Computed values

With transition-state theory on optB88-vdW//r2SCAN+rVV10, we obtain for the reaction [C4H7O2]* + Hf(NMe2)4 → NMe2* + [C4H7O2]Hf(NMe2)3 (Hf(NMe2)4 = tetrakis(dimethylamido)hafnium) at a full inhibitor layer of butanoic acid (bound by nPrCOOH + OH* → C4H7O2* + H2O; 3.4 per nm²), less one molecule per cell, on a-SiO<sub>2</sub> with an OH site density of 4.1 sites/nm² (lateral cell area 1.45 nm², under 10 Pa of gas) (remark: not checked against measurements; a higher saddle may lie on the way; an unconfirmed saddle; one patch of a glass that a learned potential made; the slab has a lower form; with estimated vibrations) a log10(k/s⁻¹) from the adsorbed state at 250 °C of 1.2.
With transition-state theory on rev-vdW-DF2//r2SCAN+rVV10, we obtain for the reaction O-[C4H12NSi]* + Hf(NMe2)4 → O-Hf(NMe2)3* + [C4H12NSi]NMe2 (Hf(NMe2)4 = tetrakis(dimethylamido)hafnium) at a full inhibitor layer of bis(dimethylamino)dimethylsilane (bound by SiMe2(NMe2)2 + H* → SiC4H12N* + C2H7N; 2.0 per nm²) on β-Si<sub>3</sub>N<sub>4</sub>(0001) with mixed OH/NH termination (6.0 and 6.0 groups per nm², respectively) (lateral cell area 1.50 nm², under 10 Pa of gas) (remark: not checked against measurements; from a constrained structure, not a true saddle; the slab has a lower form; with estimated vibrations) a log10(k/s⁻¹) from the adsorbed state at 250 °C of -24.4.
With transition-state theory on rev-vdW-DF2//r2SCAN+rVV10, we obtain for the reaction Hf(NMe2)4 → HfC8H24N4(H)* (in which the surface's O-H bond parts, with what it took from the surface in brackets; Hf(NMe2)4 = tetrakis(dimethylamido)hafnium) on a-HfO<sub>2</sub> with an OH site density of 6.7 sites/nm² (lateral cell area 1.19 nm², under 10 Pa of gas) (remark: this method missed its lab check on sticking probabilities; from a constrained structure, not a true saddle; includes a rearrangement of the surface; one patch of a glass that a learned potential made; with estimated vibrations) a log10(k/s⁻¹) from the adsorbed state at 250 °C of 12.3.
With transition-state theory on optB88-vdW//r2SCAN+rVV10, we obtain for the reaction O-H* + Ru(tmm)(CO)3 → O-Ru(CO)3(tmm·H)* (Ru(tmm)(CO)3 = tricarbonyl(trimethylenemethane)ruthenium) at a full inhibitor layer of acetic acid (bound by AcOH + OH* → C2H3O2* + H2O; 5.4 per nm²) on a-Al<sub>2</sub>O<sub>3</sub> with an OH site density of 7.2 sites/nm² (lateral cell area 1.11 nm², under 10 Pa of gas) (remark: not checked against measurements; a surface atom is drawn up, over an unknown barrier; from a constrained structure, not a true saddle; one patch of a glass that a learned potential made; the reference layer relaxed to a lower form; the slab has a lower form; with estimated vibrations) a log10(k/s⁻¹) from the adsorbed state at 250 °C of -25.1.